Relaxed structures from a DFT study of W substituting for Al at the coincidence interface of NiAl(110) with Ru(0001)

They can include metastable forms and reference structures, such as a clean host or a free molecule. Learned potentials proposed many of the starting structures, and made any amorphous part.

A periodic cell (Al55Ni56Ru60W), relaxed in r2SCAN with the first 31 atoms held:
172
Lattice="0 8.0993 0 -11.4542 -4.0497 0 -1.27 0 22.9982" pbc="T T T"
Ru -9.828 -2.694 18.972
Ru -12.131 -1.323 18.952
Ru -7.493 -1.332 18.971
Ru -9.79 0.001 18.965
Ru -5.289 0.001 19.039
Ru -12.131 1.324 18.952
Ru -7.493 1.334 18.971
Ru -2.93 1.272 18.964
Ru -9.828 2.695 18.972
Ru -5.188 2.766 18.962
Ru -12.036 4.05 19.011
Ru -7.566 4.05 18.987
Ru -5.188 5.334 18.962
Ru -2.93 6.829 18.964
Ru -2.924 4.05 19.089
Al -11.429 -2.161 21.174
Al -8.602 -2.043 21.175
Ni -7.287 0.001 21.225
Ni -4.118 0.001 21.246
Ni -1.669 0.001 21.24
Al -5.777 1.871 21.181
Al -8.602 2.044 21.175
Al -11.429 2.162 21.174
Al -2.874 2.252 21.186
Ni -9.928 4.05 21.223
Ni -4.55 4.05 21.21
Ni -1.196 4.05 21.193
Al -2.874 5.849 21.186
Al -5.777 6.229 21.181
Ni -10.062 0.001 21.402
Ni -7.091 4.05 21.38
Ni -8.773 -2.047 0.232
Ni -5.893 -2.004 0.235
Al -4.448 0.001 0.215
Ni -8.771 2.049 0.232
Ni -5.893 2.007 0.235
Ni -3.034 2.037 0.204
Ni -0.18 2.039 0.203
Al -10.226 4.05 0.199
Al -1.607 4.05 0.214
Ni -3.032 6.065 0.206
Ni -0.181 6.063 0.202
Al -10.209 0.002 0.298
Al -7.331 0 0.276
Al -1.612 0.002 0.302
Al -7.322 4.051 0.258
Al -4.455 4.052 0.31
Ni -8.777 4.051 2.245
Al -10.204 -2.028 2.259
Al -7.334 -2.024 2.265
Ni -8.766 0.001 2.287
Ni -5.89 0.001 2.261
Ni -3.046 0.001 2.281
Ni -0.172 0.001 2.273
Al -10.204 2.031 2.259
Al -7.334 2.026 2.266
Al -4.465 2.022 2.265
Al -1.608 2.028 2.259
Ni -5.904 4.051 2.286
Ni -3.025 4.05 2.278
Ni -0.19 4.051 2.274
Al -4.465 6.079 2.264
Al -1.608 6.073 2.26
Ni -11.63 -2.021 4.285
Ni -8.767 -2.021 4.287
Al -10.202 0 4.29
Al -7.326 0 4.294
Al -4.48 0 4.3
Al -1.607 0 4.291
Ni -11.629 2.021 4.286
Ni -8.767 2.02 4.286
Ni -5.905 2.029 4.293
Ni -3.042 2.026 4.29
Al -10.196 4.049 4.286
Al -7.346 4.049 4.287
Al -4.467 4.049 4.294
Al -1.61 4.049 4.299
Ni -5.905 6.069 4.293
Ni -3.042 6.073 4.29
Al -10.2 -2.03 6.322
Al -7.342 -2.025 6.32
Ni -11.629 -0.002 6.302
Ni -8.763 -0.003 6.304
Ni -5.912 -0.003 6.342
Ni -3.034 -0.004 6.32
Al -10.199 2.025 6.321
Al -7.342 2.021 6.32
Al -4.475 2.018 6.325
Al -1.607 2.038 6.323
Ni -11.63 4.046 6.316
Ni -8.776 4.048 6.311
Ni -5.911 4.047 6.298
Ni -3.043 4.047 6.316
Al -4.476 6.076 6.325
Al -1.607 6.056 6.323
Al -10.197 -0.002 8.284
Al -7.354 4.048 8.3
Al -4.484 4.046 8.305
Ni -11.627 -2.019 8.399
Ni -8.767 -2.038 8.371
Al -7.356 -0.002 8.358
Al -4.477 -0.001 8.38
W -1.606 -0.002 8.36
Ni -11.626 2.017 8.398
Ni -8.768 2.035 8.37
Ni -5.924 2.005 8.357
Ni -3.04 2.041 8.389
Al -10.191 4.049 8.377
Al -1.601 4.049 8.378
Ni -5.922 6.089 8.357
Ni -3.044 6.054 8.387
Ni -5.926 4.045 10.185
Ni -8.884 -0.002 10.272
Ni -2.916 0 10.332
Al -10.159 -2.206 10.417
Al -7.32 -1.962 10.426
Ni -11.378 0.001 10.383
Ni -5.951 0 10.376
Al -4.525 1.947 10.428
Al -7.324 1.96 10.427
Al -10.158 2.207 10.415
Al -1.632 2.245 10.42
Ni -11.832 4.051 10.405
Ni -8.602 4.05 10.388
Ni -3.271 4.05 10.405
Al -1.634 5.856 10.419
Al -4.526 6.151 10.43
Ru -1.406 4.055 12.514
Ru -10.564 -1.271 12.64
Ru -5.948 -1.345 12.634
Ru -8.178 0.005 12.61
Ru -3.727 0.006 12.642
Ru -10.563 1.279 12.64
Ru -5.948 1.352 12.635
Ru -8.275 2.736 12.638
Ru -3.631 2.713 12.644
Ru -10.481 4.053 12.566
Ru -5.949 4.057 12.634
Ru -8.277 5.372 12.637
Ru -3.631 5.394 12.647
Ru -1.369 6.82 12.648
Ru -1.368 1.287 12.65
Ru -9.8 -2.686 14.742
Ru -12.091 -1.348 14.712
Ru -7.501 -1.35 14.744
Ru -9.764 0.004 14.734
Ru -2.92 1.345 14.731
Ru -12.091 1.354 14.711
Ru -7.5 1.357 14.747
Ru -9.801 2.692 14.742
Ru -5.203 2.715 14.73
Ru -7.499 4.055 14.717
Ru -5.203 5.392 14.734
Ru -2.92 6.762 14.729
Ru -5.228 0.004 14.761
Ru -12.062 4.051 14.784
Ru -2.922 4.051 14.776
Ru -3.706 0.002 16.842
Ru -10.535 4.051 16.847
Ru -1.39 4.052 16.815
Ru -5.964 -1.357 16.864
Ru -10.558 -1.337 16.874
Ru -8.254 0 16.878
Ru -10.558 1.338 16.876
Ru -1.385 1.344 16.884
Ru -5.963 1.36 16.866
Ru -8.265 2.704 16.865
Ru -3.669 2.7 16.88
Ru -5.992 4.05 16.886
Ru -8.264 5.398 16.868
Ru -3.667 5.402 16.88
Ru -1.385 6.757 16.883

A periodic cell (Al55Ni56Ru60W), relaxed in r2SCAN with the first 31 atoms held:
172
Lattice="0 8.0993 0 -11.4542 -4.0497 0 -1.27 0 22.9982" pbc="T T T"
Ru -9.828 -2.694 18.972
Ru -12.131 -1.323 18.952
Ru -7.493 -1.332 18.971
Ru -9.79 0.001 18.965
Ru -5.289 0.001 19.039
Ru -12.131 1.324 18.952
Ru -7.493 1.334 18.971
Ru -2.93 1.272 18.964
Ru -9.828 2.695 18.972
Ru -5.188 2.766 18.962
Ru -12.036 4.05 19.011
Ru -7.566 4.05 18.987
Ru -5.188 5.334 18.962
Ru -2.93 6.829 18.964
Ru -2.924 4.05 19.089
Al -11.429 -2.161 21.174
Al -8.602 -2.043 21.175
Ni -7.287 0.001 21.225
Ni -4.118 0.001 21.246
Ni -1.669 0.001 21.24
Al -5.777 1.871 21.181
Al -8.602 2.044 21.175
Al -11.429 2.162 21.174
Al -2.874 2.252 21.186
Ni -9.928 4.05 21.223
Ni -4.55 4.05 21.21
Ni -1.196 4.05 21.193
Al -2.874 5.849 21.186
Al -5.777 6.229 21.181
Ni -10.062 0.001 21.402
Ni -7.091 4.05 21.38
Ni -8.772 -2.047 0.233
Ni -5.892 -2.005 0.236
Al -4.449 0.001 0.217
Ni -8.77 2.048 0.234
Ni -5.894 2.008 0.234
Ni -3.034 2.035 0.202
Ni -0.181 2.037 0.204
Al -10.225 4.05 0.199
Al -1.607 4.05 0.215
Ni -3.034 6.066 0.205
Ni -0.182 6.065 0.203
Al -10.211 0.002 0.299
Al -7.331 0 0.278
Al -1.614 0.001 0.301
Al -7.322 4.052 0.26
Al -4.455 4.051 0.312
Ni -8.777 4.052 2.245
Al -10.205 -2.028 2.261
Al -7.332 -2.024 2.27
Ni -8.768 0.001 2.285
Ni -5.888 0.003 2.262
Ni -3.048 0.002 2.283
Ni -0.174 0.001 2.269
Al -10.207 2.03 2.262
Al -7.334 2.026 2.27
Al -4.465 2.022 2.266
Al -1.609 2.026 2.259
Ni -5.901 4.049 2.286
Ni -3.024 4.047 2.281
Ni -0.193 4.052 2.275
Al -4.464 6.078 2.27
Al -1.611 6.075 2.261
Ni -11.634 -2.027 4.291
Ni -8.77 -2.02 4.29
Al -10.208 0 4.288
Al -7.324 -0.001 4.297
Al -4.479 0.001 4.303
Al -1.61 0 4.293
Ni -11.637 2.027 4.293
Ni -8.772 2.019 4.291
Ni -5.902 2.031 4.297
Ni -3.039 2.023 4.296
Al -10.198 4.049 4.282
Al -7.348 4.049 4.288
Al -4.463 4.049 4.296
Al -1.61 4.05 4.296
Ni -5.899 6.067 4.3
Ni -3.04 6.079 4.305
Al -10.21 -2.031 6.316
Al -7.341 -2.025 6.314
Ni -11.645 -0.001 6.308
Ni -8.776 -0.005 6.296
Ni -5.898 0.001 6.349
Ni -3.045 0.006 6.313
Al -10.208 2.025 6.319
Al -7.342 2.019 6.315
Al -4.468 2.019 6.335
Al -1.609 2.025 6.327
Ni -11.625 4.045 6.303
Ni -8.788 4.047 6.313
Ni -5.901 4.042 6.295
Ni -3.028 4.046 6.316
Al -4.466 6.078 6.338
Al -1.611 6.07 6.335
Al -10.213 -0.005 8.282
Al -7.381 0.002 8.329
Al -1.589 -0.006 8.284
Al -7.358 4.048 8.286
Al -4.456 4.053 8.302
Ni -11.633 -2.026 8.381
Ni -8.793 -2.046 8.352
Al -4.457 -0.006 8.399
Ni -11.624 2.013 8.384
Ni -8.79 2.043 8.356
Ni -5.913 2.005 8.356
Ni -3.028 2.028 8.387
Al -10.22 4.048 8.37
Al -1.598 4.041 8.376
Ni -5.916 6.099 8.359
Ni -3.028 6.058 8.421
Ni -5.906 4.066 10.142
Ni -2.839 -0.064 10.301
Ni -8.884 0.016 10.259
Ni -6.064 0.025 10.342
Al -10.166 -2.197 10.403
Al -7.348 -1.98 10.411
Ni -11.377 -0.007 10.382
Al -4.508 1.896 10.431
Al -7.338 2.004 10.415
Al -10.171 2.205 10.408
Al -1.599 2.218 10.408
Ni -3.243 4.011 10.405
Ni -11.814 4.056 10.367
Ni -8.631 4.054 10.376
Al -1.591 5.84 10.417
W -4.525 6.16 10.534
Ru -1.4 4.038 12.527
Ru -10.49 4.054 12.546
Ru -10.561 -1.273 12.641
Ru -5.965 -1.308 12.582
Ru -8.179 0.008 12.606
Ru -3.708 0.012 12.624
Ru -10.57 1.277 12.638
Ru -1.372 1.282 12.647
Ru -5.955 1.371 12.618
Ru -8.278 2.737 12.639
Ru -5.951 4.071 12.61
Ru -8.284 5.376 12.638
Ru -3.597 5.381 12.619
Ru -1.368 6.82 12.643
Ru -3.623 2.697 12.656
Ru -9.803 -2.695 14.742
Ru -12.089 -1.349 14.721
Ru -9.766 0.004 14.728
Ru -5.229 0.004 14.745
Ru -12.099 1.349 14.717
Ru -2.92 1.342 14.748
Ru -7.5 1.354 14.745
Ru -9.805 2.694 14.735
Ru -5.202 2.721 14.713
Ru -7.496 4.058 14.71
Ru -5.204 5.395 14.737
Ru -2.927 6.759 14.736
Ru -7.508 -1.349 14.757
Ru -12.065 4.049 14.779
Ru -2.92 4.034 14.804
Ru -3.71 -0.001 16.848
Ru -10.537 4.048 16.843
Ru -1.389 4.051 16.823
Ru -5.966 -1.356 16.861
Ru -10.556 -1.339 16.873
Ru -8.255 0.001 16.876
Ru -10.559 1.338 16.874
Ru -1.384 1.342 16.886
Ru -5.962 1.361 16.858
Ru -8.265 2.705 16.859
Ru -3.674 2.697 16.886
Ru -5.993 4.05 16.889
Ru -8.266 5.395 16.871
Ru -3.67 5.4 16.882
Ru -1.384 6.755 16.887

A slab (Al55Ni56Ru60W), relaxed in r2SCAN with the first 31 atoms held:
172
Lattice="0 8.0993 0 -11.4542 -4.0497 0 0 0 33.82" pbc="T T F"
Ru -9.828 -2.691 12.832
Ru -7.493 -1.33 12.831
Ru -9.79 0.003 12.825
Ru -7.493 1.337 12.831
Ru -2.93 1.274 12.824
Ru -9.828 2.698 12.832
Ru -0.677 2.729 12.812
Ru -5.188 2.769 12.822
Ru -7.566 4.053 12.847
Ru -5.188 5.337 12.822
Ru -0.677 5.376 12.812
Ru -2.93 6.832 12.824
Ru -5.289 0.003 12.898
Ru -0.582 0.003 12.871
Ru -2.924 4.053 12.949
Al -11.429 -2.158 15.034
Al -8.602 -2.04 15.035
Al -5.777 -1.868 15.041
Al -5.777 1.874 15.041
Al -8.602 2.047 15.035
Al -11.429 2.165 15.034
Al -2.874 2.255 15.046
Al -2.874 5.851 15.046
Ni -7.287 0.003 15.085
Ni -4.118 0.003 15.106
Ni -1.669 0.003 15.1
Ni -9.928 4.053 15.083
Ni -4.55 4.053 15.07
Ni -1.196 4.053 15.053
Ni -7.091 4.053 15.24
Ni -10.062 0.003 15.262
Ru -8.252 -2.699 6.513
Ru -5.961 -1.351 6.514
Ru -10.545 -1.344 6.513
Ru -8.248 0.006 6.511
Ru -3.679 0.006 6.516
Ru -10.544 1.349 6.513
Ru -5.961 1.357 6.515
Ru -1.383 1.355 6.516
Ru -8.252 2.706 6.512
Ru -3.672 2.697 6.515
Ru -10.537 4.055 6.505
Ru -5.963 4.055 6.519
Ru -1.385 4.055 6.509
Ru -3.673 5.409 6.515
Ru -1.383 6.751 6.515
Ru -9.795 -2.693 8.586
Ru -7.506 -1.347 8.593
Ru -9.792 0.002 8.575
Ru -5.219 0.003 8.58
Ru -0.631 0.003 8.587
Ru -7.506 1.353 8.594
Ru -2.922 1.353 8.586
Ru -9.795 2.699 8.586
Ru -5.214 2.706 8.592
Ru -0.631 2.7 8.581
Ru -7.505 4.052 8.575
Ru -2.928 4.052 8.588
Ru -5.214 5.4 8.594
Ru -0.631 5.406 8.581
Ru -2.923 6.752 8.585
Ru -8.268 -2.701 10.733
Ru -10.56 -1.337 10.742
Ru -5.967 -1.349 10.73
Ru -8.264 0.003 10.733
Ru -3.708 0.003 10.7
Ru -10.561 1.343 10.742
Ru -1.389 1.345 10.745
Ru -5.967 1.355 10.729
Ru -8.268 2.706 10.734
Ru -3.672 2.702 10.743
Ru -10.547 4.053 10.699
Ru -5.995 4.053 10.741
Ru -1.402 4.053 10.68
Ru -3.672 5.404 10.742
Ru -1.389 6.76 10.745
Ni -10.041 -2.044 17.094
Ni -7.161 -2.001 17.095
Al -8.6 0.001 17.133
Al -5.716 0.002 17.073
Al -0.036 0.001 17.059
Ni -10.04 2.048 17.094
Ni -7.161 2.005 17.095
Ni -4.302 2.037 17.066
Ni -1.449 2.036 17.064
Al -8.59 4.052 17.122
Al -2.875 4.051 17.075
Ni -4.302 6.066 17.066
Ni -1.448 6.067 17.064
Al -2.879 0.002 17.158
Al -5.725 4.051 17.172
Al -0.028 4.052 17.157
Al -8.602 -2.024 19.13
Al -5.732 -2.023 19.127
Ni -10.038 0 19.136
Ni -7.156 0 19.111
Ni -4.311 -0.001 19.136
Ni -1.436 0 19.128
Al -8.602 2.025 19.13
Al -5.732 2.023 19.128
Al -2.875 2.026 19.12
Al -0.018 2.02 19.122
Ni -10.042 4.05 19.115
Ni -4.292 4.05 19.14
Ni -1.458 4.05 19.137
Al -2.875 6.073 19.119
Al -0.018 6.079 19.122
Ni -7.173 4.05 19.157
Al -2.874 -0.001 21.147
Ni -10.035 -2.019 21.151
Ni -7.172 -2.025 21.153
Al -8.598 -0.002 21.155
Al -5.74 -0.001 21.153
Al -0.007 -0.002 21.155
Ni -10.035 2.015 21.15
Ni -7.172 2.022 21.155
Ni -4.305 2.023 21.155
Ni -1.443 2.021 21.153
Al -8.61 4.048 21.171
Al -5.737 4.048 21.162
Al -2.873 4.047 21.158
Al -0.016 4.047 21.154
Ni -4.304 6.073 21.156
Ni -1.443 6.075 21.152
Al -8.604 -2.028 23.186
Al -5.734 -2.027 23.178
Ni -10.039 -0.004 23.177
Ni -7.167 -0.003 23.173
Ni -4.3 -0.003 23.184
Ni -1.449 -0.004 23.175
Al -8.604 2.021 23.186
Al -5.735 2.02 23.178
Al -2.874 2.021 23.174
Al -0.016 2.022 23.177
Ni -10.042 4.045 23.227
Ni -7.167 4.047 23.228
Ni -4.298 4.047 23.181
Ni -1.45 4.046 23.191
Al -2.874 6.072 23.174
Al -0.017 6.07 23.177
Ni -10.06 -2.039 25.209
Ni -7.146 -2.039 25.207
Al -8.603 -0.004 25.205
Al -5.722 -0.004 25.208
Al -2.869 -0.005 25.213
Al -0.058 -0.004 25.224
Ni -10.061 2.029 25.207
Ni -7.145 2.031 25.21
Ni -4.29 2.014 25.187
Ni -1.462 2.027 25.188
Al -5.694 4.046 25.224
Al -2.881 4.046 25.218
Al -0.029 4.045 25.21
Ni -4.29 6.077 25.188
Ni -1.461 6.063 25.187
W -8.604 4.045 25.298
Ni -10.056 -0.006 27.118
Ni -7.15 -0.004 27.115
Ni -4.293 -0.005 27.135
Ni -1.455 4.045 27.138
Ni -1.474 -0.005 27.156
Ni -10.101 4.045 27.166
Ni -7.106 4.044 27.165
Ni -4.281 4.045 27.157
Al -8.601 -1.989 27.31
Al -8.604 1.979 27.311
Al -5.713 2.014 27.328
Al -2.876 2.02 27.324
Al -0.039 2.025 27.329
Al -5.713 6.076 27.329
Al -2.876 6.07 27.322
Al -0.039 6.064 27.33

A slab (Al55Ni56Ru60W), relaxed in r2SCAN with the first 31 atoms held:
172
Lattice="0 8.0993 0 -11.4542 -4.0497 0 0 0 33.82" pbc="T T F"
Ru -9.828 -2.691 12.832
Ru -7.493 -1.33 12.831
Ru -9.79 0.003 12.825
Ru -7.493 1.337 12.831
Ru -2.93 1.274 12.824
Ru -9.828 2.698 12.832
Ru -0.677 2.729 12.812
Ru -5.188 2.769 12.822
Ru -7.566 4.053 12.847
Ru -5.188 5.337 12.822
Ru -0.677 5.376 12.812
Ru -2.93 6.832 12.824
Ru -5.289 0.003 12.898
Ru -0.582 0.003 12.871
Ru -2.924 4.053 12.949
Al -11.429 -2.158 15.034
Al -8.602 -2.04 15.035
Al -5.777 -1.868 15.041
Al -5.777 1.874 15.041
Al -8.602 2.047 15.035
Al -11.429 2.165 15.034
Al -2.874 2.255 15.046
Al -2.874 5.851 15.046
Ni -7.287 0.003 15.085
Ni -4.118 0.003 15.106
Ni -1.669 0.003 15.1
Ni -9.928 4.053 15.083
Ni -4.55 4.053 15.07
Ni -1.196 4.053 15.053
Ni -7.091 4.053 15.24
Ni -10.062 0.003 15.262
Ru -8.253 -2.701 6.512
Ru -5.961 -1.352 6.513
Ru -10.545 -1.345 6.511
Ru -8.249 0.004 6.51
Ru -3.679 0.004 6.515
Ru -10.545 1.348 6.512
Ru -5.962 1.355 6.514
Ru -1.383 1.354 6.515
Ru -8.253 2.704 6.511
Ru -3.672 2.695 6.514
Ru -10.538 4.053 6.504
Ru -5.964 4.054 6.518
Ru -1.385 4.053 6.508
Ru -3.673 5.407 6.514
Ru -1.383 6.749 6.515
Ru -9.796 -2.694 8.585
Ru -7.506 -1.349 8.591
Ru -9.793 0.001 8.574
Ru -5.219 0.001 8.579
Ru -0.631 0.001 8.586
Ru -7.506 1.352 8.593
Ru -2.922 1.352 8.585
Ru -9.796 2.697 8.585
Ru -5.214 2.704 8.591
Ru -0.632 2.699 8.58
Ru -7.505 4.051 8.573
Ru -2.928 4.051 8.587
Ru -5.214 5.399 8.593
Ru -0.631 5.404 8.58
Ru -2.923 6.751 8.583
Ru -8.268 -2.702 10.732
Ru -10.56 -1.338 10.741
Ru -5.968 -1.35 10.73
Ru -8.264 0.002 10.732
Ru -3.708 0.002 10.7
Ru -10.561 1.342 10.741
Ru -1.39 1.345 10.744
Ru -5.967 1.354 10.728
Ru -8.268 2.706 10.734
Ru -3.672 2.701 10.742
Ru -10.547 4.052 10.699
Ru -5.995 4.052 10.741
Ru -1.402 4.052 10.68
Ru -3.672 5.403 10.741
Ru -1.39 6.759 10.745
Ni -10.04 -2.046 17.09
Ni -7.16 -2.003 17.098
Al -8.6 0.002 17.136
Al -5.716 0.002 17.074
Al -0.038 0.002 17.059
Ni -7.16 2.007 17.093
Ni -4.3 2.037 17.068
Ni -1.45 2.037 17.059
Ni -10.041 2.051 17.096
Al -8.59 4.052 17.119
Al -2.873 4.052 17.076
Ni -4.3 6.067 17.063
Ni -1.448 6.067 17.065
Al -2.879 0.002 17.16
Al -5.722 4.052 17.171
Al -0.025 4.052 17.159
Al -8.597 -2.023 19.128
Al -5.727 -2.021 19.13
Ni -10.035 0 19.145
Ni -7.154 0.002 19.116
Ni -4.312 0.002 19.136
Ni -1.438 0.004 19.13
Al -8.599 2.027 19.13
Al -5.732 2.024 19.13
Al -2.876 2.027 19.122
Al -0.017 2.023 19.117
Ni -1.457 4.05 19.139
Ni -10.042 4.054 19.107
Ni -7.167 4.052 19.145
Ni -4.289 4.051 19.139
Al -2.874 6.075 19.123
Al -0.017 6.08 19.125
Ni -10.03 -2.022 21.142
Al -0.007 0.003 21.148
Ni -1.444 2.024 21.147
Ni -7.163 -2.027 21.162
Al -8.592 0.003 21.153
Al -5.738 0.001 21.159
Al -2.875 -0.001 21.154
Ni -10.033 2.023 21.157
Ni -7.168 2.029 21.159
Ni -4.307 2.025 21.165
Al -8.603 4.048 21.151
Al -0.012 4.048 21.154
Al -5.733 4.051 21.16
Al -2.875 4.052 21.163
Ni -4.302 6.075 21.163
Ni -1.441 6.076 21.16
Al -8.601 -2.024 23.169
Al -5.734 -2.025 23.186
Ni -10.031 -0.006 23.18
Ni -7.167 0.002 23.195
Ni -4.305 -0.003 23.195
Ni -1.438 0.006 23.176
Al -8.605 2.024 23.184
Al -5.738 2.024 23.186
Al -2.871 2.024 23.172
Al -0.008 2.024 23.172
Ni -7.169 4.047 23.195
Ni -1.439 4.043 23.179
Ni -10.033 4.056 23.173
Ni -4.304 4.051 23.197
Al -2.867 6.075 23.187
Al -0.008 6.074 23.177
Ni -10.008 -2.025 25.179
Ni -7.182 -2.027 25.193
Al -8.603 0.011 25.208
Al -5.736 -0.001 25.218
Al -2.866 -0.014 25.207
Al -0.008 0.028 25.198
Ni -10.084 2.023 25.239
Ni -7.166 2.024 25.203
Ni -4.29 2.024 25.194
Ni -1.462 2.023 25.181
Al -8.604 4.036 25.207
Al -5.736 4.049 25.217
Al -0.008 4.019 25.2
Al -2.867 4.06 25.211
Ni -4.305 6.073 25.204
Ni -1.387 6.072 25.24
Ni -10.042 0.006 27.144
Ni -7.171 -0.005 27.125
Ni -4.298 0.002 27.125
Ni -1.429 -0.009 27.143
Ni -10.043 4.041 27.14
Ni -4.303 4.045 27.126
Ni -7.17 4.051 27.124
Ni -1.425 4.056 27.143
Al -8.597 -2.027 27.305
Al -5.735 -2.027 27.31
Al -8.606 2.025 27.346
Al -5.737 2.024 27.31
Al -2.873 2.025 27.305
Al -0.008 2.023 27.308
Al -2.864 6.071 27.347
W -0.008 6.073 27.288

A slab (Al55Ni56Ru60W), relaxed in r2SCAN with the first 31 atoms held:
172
Lattice="0 8.0993 0 -11.4542 -4.0497 0 0 0 33.82" pbc="T T F"
Ru -9.828 -2.691 12.832
Ru -7.493 -1.33 12.831
Ru -9.79 0.003 12.825
Ru -7.493 1.337 12.831
Ru -2.93 1.274 12.824
Ru -9.828 2.698 12.832
Ru -0.677 2.729 12.812
Ru -5.188 2.769 12.822
Ru -7.566 4.053 12.847
Ru -5.188 5.337 12.822
Ru -0.677 5.376 12.812
Ru -2.93 6.832 12.824
Ru -5.289 0.003 12.898
Ru -0.582 0.003 12.871
Ru -2.924 4.053 12.949
Al -11.429 -2.158 15.034
Al -8.602 -2.04 15.035
Al -5.777 -1.868 15.041
Al -5.777 1.874 15.041
Al -8.602 2.047 15.035
Al -11.429 2.165 15.034
Al -2.874 2.255 15.046
Al -2.874 5.851 15.046
Ni -7.287 0.003 15.085
Ni -4.118 0.003 15.106
Ni -1.669 0.003 15.1
Ni -9.928 4.053 15.083
Ni -4.55 4.053 15.07
Ni -1.196 4.053 15.053
Ni -7.091 4.053 15.24
Ni -10.062 0.003 15.262
W -9.792 2.705 4.751
Ru -10.599 1.264 6.398
Ru -8.152 2.7 6.408
Ru -10.597 4.142 6.386
Ru -8.246 -2.681 6.505
Ru -5.955 -1.351 6.517
Ru -10.555 -1.346 6.51
Ru -8.245 -0.016 6.505
Ru -3.668 0.001 6.511
Ru -5.954 1.349 6.513
Ru -1.393 1.365 6.515
Ru -3.689 2.695 6.51
Ru -1.395 4.041 6.51
Ru -5.954 4.058 6.517
Ru -3.667 5.404 6.51
Ru -1.406 6.75 6.503
Ru -9.79 -2.697 8.602
Ru -7.504 -1.348 8.578
Ru -9.787 0.009 8.59
Ru -5.214 0 8.577
Ru -0.634 -0.007 8.599
Ru -7.512 1.345 8.605
Ru -2.927 1.356 8.584
Ru -9.794 2.698 8.613
Ru -5.216 2.705 8.597
Ru -0.631 2.698 8.592
Ru -2.933 4.048 8.583
Ru -7.513 4.061 8.588
Ru -5.21 5.401 8.591
Ru -0.634 5.411 8.591
Ru -2.928 6.751 8.575
Ru -8.27 -2.704 10.748
Ru -5.968 -1.35 10.732
Ru -10.562 -1.337 10.734
Ru -8.264 0.005 10.745
Ru -3.708 0.001 10.7
Ru -10.565 1.339 10.731
Ru -1.391 1.344 10.739
Ru -5.965 1.352 10.726
Ru -8.262 2.705 10.726
Ru -3.672 2.701 10.742
Ru -10.551 4.058 10.691
Ru -5.995 4.053 10.737
Ru -1.405 4.053 10.676
Ru -3.67 5.404 10.743
Ru -1.387 6.758 10.755
Ni -10.042 -2.046 17.09
Ni -7.16 -2.002 17.095
Al -8.602 0.002 17.135
Al -5.716 0.003 17.073
Al -0.038 0.002 17.056
Ni -7.162 2.008 17.098
Ni -4.3 2.037 17.065
Ni -1.449 2.038 17.061
Ni -10.041 2.052 17.093
Al -8.591 4.053 17.118
Al -2.873 4.053 17.075
Ni -4.299 6.069 17.07
Ni -1.449 6.067 17.064
Al -2.878 0.003 17.159
Al -5.722 4.053 17.17
Al -0.025 4.053 17.156
Al -8.605 -2.022 19.127
Al -5.729 -2.02 19.128
Ni -10.04 0.005 19.139
Ni -7.158 0.002 19.112
Ni -4.309 0.004 19.133
Ni -1.435 0.002 19.124
Al -8.605 2.028 19.133
Al -5.732 2.025 19.128
Al -2.87 2.029 19.12
Al -0.018 2.024 19.121
Ni -10.046 4.051 19.101
Ni -7.172 4.054 19.142
Ni -4.286 4.052 19.136
Ni -1.454 4.054 19.135
Al -2.87 6.077 19.127
Al -0.017 6.081 19.128
Ni -10.04 -2.019 21.15
Ni -7.174 -2.025 21.147
Al -8.603 0.004 21.152
Al -5.74 0.003 21.151
Al -2.867 0.001 21.152
Al -0.008 0.001 21.152
Ni -10.039 2.025 21.169
Ni -7.175 2.031 21.157
Ni -4.3 2.027 21.15
Ni -1.437 2.026 21.154
Al -8.614 4.051 21.151
Al -5.734 4.052 21.152
Al -2.867 4.054 21.163
Al -0.014 4.054 21.158
Ni -4.297 6.078 21.161
Ni -1.438 6.079 21.171
Al -8.604 -2.023 23.159
Al -5.741 -2.023 23.163
Ni -10.045 0.006 23.199
Ni -7.175 0.005 23.181
Ni -4.301 -0.001 23.18
Ni -1.427 -0.001 23.195
Al -8.618 2.027 23.189
Al -5.735 2.027 23.163
Al -2.872 2.027 23.163
Al -0.01 2.027 23.178
Ni -10.046 4.048 23.196
Ni -7.176 4.049 23.181
Ni -4.301 4.055 23.183
Ni -1.428 4.055 23.202
Al -2.856 6.077 23.192
Al -0.01 6.077 23.205
Ni -10.026 -2.022 25.157
Ni -7.174 -2.024 25.172
Al -8.594 0.002 25.189
Al -5.738 0.002 25.192
Al -2.88 0.001 25.188
Ni -10.049 2.026 25.241
Ni -7.161 2.027 25.169
Ni -4.302 2.026 25.172
Ni -1.448 2.026 25.159
Al -8.595 4.05 25.188
Al -5.738 4.051 25.192
Al -2.882 4.052 25.191
Ni -4.315 6.076 25.17
Ni -1.425 6.076 25.241
Al -0.01 4.061 25.26
Al -0.01 8.091 25.258
Ni -9.935 -0.031 27.102
Ni -7.157 0.002 27.11
Ni -4.319 0 27.109
Ni -1.54 0.032 27.101
Ni -1.541 4.019 27.102
Ni -9.933 4.082 27.1
Ni -7.156 4.051 27.11
Ni -4.321 4.051 27.112
Al -8.589 -2.023 27.308
Al -5.742 -2.023 27.294
Al -8.581 2.026 27.287
Al -5.735 2.025 27.295
Al -2.886 2.025 27.307
Al -0.01 2.025 27.259
Al -2.894 6.076 27.287
